According to r2SCAN, Al on the Si site (site 2 of 4) in triclinic RuSi<sub>4</sub>P<sub>4</sub> (space group P1, no. 1) (1 of 16 replaced) has a substitution energy of 0.76 eV.

At the PBEsol level, a neutral Co antisite on the P site (9-fold site) in hexagonal Co<sub>7</sub>P<sub>4</sub> (space group P-6m2, no. 187) (33-atom simulation cell) shows a mean outward shift of the defect site's first shell of neighbours of 0.050 Å and a largest shift of a host atom of 0.168 Å.

At the r2SCAN level, the (001) surface of Hf3CoGe2 (space group Pnma) (5.1 Å film) shows a density of states within about 0.2 eV of the Fermi level of 0.788 states/eV per atom.

According to HSE06, a neutral vacant O site (next to 2 Mg and 2 Ti) in triclinic MgTiO<sub>3</sub> (space group P-1, no. 2) (pure-element reservoirs, 30-atom supercell) (remark: doubtful: it includes the strain energy of another functional's geometry) has a formation energy of 6.13 eV.

According to r2SCAN, Ca on the Zr site (6-fold site) in Zr<sub>3</sub>AlC<sub>2</sub> MAX phase (1 of 18 replaced) has a density of states within about 0.4 eV of the Fermi level of 0.292 states/eV per atom.

At the PET-MAD-S 1.6 (machine-learned potential) level, P on the Se site in monoclinic Cd<sub>2</sub>ZnSeTe<sub>2</sub> (space group Cm, no. 8) (1 of 6 replaced) shows a substitution energy of 1.40 eV.

At the r2SCAN level, a (1 1 0)-oriented tetragonal Ta<sub>4</sub>Ru<sub>3</sub>Al surface (space group P4/mmm, no. 123) (thickness t = 4.2 Å) shows a surface energy of 2.28 J/m².

At the r2SCAN+SOC level, Se on the P site in cubic BaIrP (space group P2<sub>1</sub>3, no. 198) (1 of 8 replaced) shows a density of states within about 0.4 eV of the Fermi level of 0.267 states/eV per atom.

According to HISS, rhombohedral W<sub>3</sub>Mo<sub>3</sub>Al<sub>2</sub> (space group R32, no. 155) has a density of states within about 0.4 eV of the Fermi level of 0.315 states/eV per atom.

According to PET-OMat-S (machine-learned potential), a (1 1 1)-oriented cubic Tl<sub>2</sub>ReCl<sub>6</sub> surface (space group Fm-3m, no. 225) (thickness t = 22.5 Å) (remark: not the ground state) has a surface energy of 0.03 J/m².

At the r2SCAN level, the (10-10) surface of MgScGa (space group P-62m) (6.0 Å film) shows a mean distance to the nearest neighbour of 2.688 Å, a distance between the film's outermost nuclei of 4.417 Å and a shortest distance between two atoms of 2.616 Å.

At the HSE06 level, a neutral Pd-on-Y antisite in Y2PdGa (space group Fm-3m) (32-atom cell) shows a density of states within about 0.4 eV of the Fermi level of 0.505 states/eV per atom.